| Formula | Symmetry | Functional | Mean atomic volume [A^3/atom] |
|---|---|---|---|
| InUCl4 | C2/c | r²SCAN+U | 33.1 |